First-principles data

Compound  Symmetry  System  Method  Remark  QTAIM atomic charge [e]  d_min(Mg-O) [Å]
cubic magnesium oxide (MgO)  Fm3̄m, cubic  (111)-oriented surface, 17.0 Å slab, with a stepped cut in a cell of 5.93 × 5.93 Å at 60°, on one of the slab's two faces, for the Mg atom 2.16 Å below the outermost atom  r2SCAN meta-GGA  may depend on the slab's thickness  1.65  2.025